Calculated properties

Crystal & System & Theory & Remark & Elastic tensor component C44 [GPa] & Elastic tensor component C55 [GPa] & Elastic tensor component C66 [GPa] \\
\hline
polar orthorhombic (Pca21) Hf0.5Zr0.5O2 with La on 12.5% of the cation sites and Nb on 12.5% of the cation sites & stress-free, one quasi-random Hf12Zr12La4Nb4O64 cell, single domain, axis 1 the long one and 3 along the polarization as counted from fluorite & DFT (PBEsol) & not checked against measurements; linear only in small strains & 65 & 55 & 96 \\
Ga- and F-doped o-ZrO2 (Pca2₁), Ga on 12.5% of cation sites and F on 6.25% of anion sites & stress-free, one quasi-random Zr28Ga4O60F4 cell, single domain, axis 1 the long one and 3 along the polarization as counted from fluorite & hybrid DFT (HSE06) & not checked against measurements & 73 & 19 & 62 \\
polar orthorhombic (Pca21) ZrO2 with Gd on 3.12% of the cation sites and Nb on 3.12% of the cation sites & stress-free, one quasi-random Zr30GdNbO64 cell, single domain, axis 1 the long one and 3 along the polarization as counted from fluorite & DFT (LDA) & not checked against measurements & 85 & 92 & 128 \\
polar orthorhombic (Pca21) HfO2 with uncompensated vacancies on 4.69% of the O sites & stress-free, Hf32O61 cell, single domain, axis 1 the long one and 3 along the polarization as counted from fluorite & r2SCAN+rVV10 & not checked against measurements & 97 & 99 & 141 \\